Computed values

## low-density a-InGaZnO4 (ρ = 4.75 g/cm³), Ga atom (bonded to 4 O; 2.85 Å from the defect) at interstitial H (charge -1; as a hydroxyl; nearest metals In at 2.7 Å, In at 2.8 Å, In at 2.8 Å, Ga at 2.8 Å and Ga at 2.9 Å)
LAK on r²SCAN geometries results
remark: such values missed their lab check; a learned potential made the glass; it may ionize in a larger cell; metals trap two of the electrons, and in HSE06 such forms are almost never as stable as charge +1; includes a lasting rearrangement of the glass
gallium-71 quadrupolar coupling C_Q: -10.4 MHz